Computed values

rutile TiO2 (P42/mnm), Ga on Ti's site next to a vacancy of O, charge 0, spin 1/2, about C1 symmetry, nucleus: O with 3 Ti at 1.85 to 2.02 Å, 2.02 Å from the atom with the most spin by DD-PBE0 on HSE06 geometries (remark: the defect's images may have set the spin's place) -> ¹⁷O A_iso 5.62 MHz, electron–nuclear dipolar coupling constant T for ¹⁷O (A∥ = A_iso + 2T) -2.69 MHz, nuclear quadrupole coupling constant of ¹⁷O 1.19 MHz, spin density integrated over the atom's Voronoi cell 0.012 electrons
surface reaction RhCl(CO)2(ads) + O(ads) → RhCl(CO)(ads) + CO2(ads) on Rh(111) bearing 9.9 preadsorbed O per nm², 1.01 nm² cell by r²SCAN+rVV10//rev-vdW-DF2 (remark: the same calculation in rev-vdW-DF2 missed its lab check on clean surfaces' barriers; the layer rearranges into a higher form than its reference, and a lower one may exist; the search may have missed a lower arrangement of the layer; the barrier may be too low, as DFT didn't follow the whole path; DFT didn't follow the whole path; the slab's lower magnetic state isn't used) -> activation energy relative to the separately adsorbed reactants 1.44 eV
amorphous Si2N2O surface with 1.7 NH2/nm², 3.4 OH/nm² and 3.4 NH/nm², etch step (*NH)(*O)SiF2 + HF(g) + HF(g) → (*O)SiF3···*NH2 + HF(g) (HF adding across the Si-N back bond, with a second HF as the proton's relay; once the site has reacted with 1 HF), at the Si that starts bonded to F at 1.58, F at 1.60, O at 1.62 and N at 1.68 Å, 1.18 nm² cell by transition-state theory on RPBE//r²SCAN+rVV10 (remark: r2SCAN+rVV10 missed its lab check on barriers; a higher saddle may lie on the way; a proton is already shared or passed in the adsorbed state; its edge-sharing tetrahedra may be unusually reactive; one patch of a glass that a learned potential made; one site of one small amorphous model; the surface is metastable, as it has a lower form) -> log10(k/s⁻¹) for barrier crossing from the adsorbed state at 25 °C -12.4, log10(k/s⁻¹) for barrier crossing from the adsorbed state at 250 °C -1.8, log10(k/s⁻¹) for barrier crossing from the adsorbed state at 600 °C 3.8
Ge(100)(2×1) with 0.5 ML OH and 0.5 ML H paired on each dimer, with OH confined to one side of the row, N atom (in C8H25HfN4; bonded to 2 C and Hf; one of 2 alike) of reacted Hf(NMe2)4 (turned into C8H26HfN4O (with H2O from the slab, on Ge and O)), coverage 0.78 per nm² by r²SCAN ΔSCF on r²SCAN+rVV10 geometries (remark: not checked against measurements; other products may be lower) -> ΔE_B(N 1s) vs. N bonded to 2 C and 1 Hf in Hf(NMe2)4(g) -1.25 eV, initial-state N 1s CLS vs N bonded to 2 C and Hf in Hf(NMe2)4(g) -0.03 eV, final-state contribution to the N 1s binding energy shift relative to N bonded to 2 C and Hf in gas-phase Hf(NMe2)4 -1.22 eV